GaAlPSb (space group P3m1) by DFT-r2SCAN → V/N 25 A^3/atom
GaAlAs2 (space group R3m), (0001)-plane biaxial strain: -1.6% by DFT-PBEsol (remark: doubtful) → relative permittivity εr (electronic contribution, averaged over directions) 11.42, directionally averaged long-wavelength refractive index 3.380